Formula, Functional, Result
MgCl2/Bi2Te2S van der Waals heterostructure, r2SCAN+rVV10 with HSE06 band edges, conduction band lineup (MgCl2 measured from Bi2Te2S) 3.12 eV
"Fm-3m Al(100) grown on I4/mmm Bi2O2Se(112), fit 4", r2SCAN+rVV10, closest atomic contact across the interface 1.79 angstrom; interface dipole potential 0.573 eV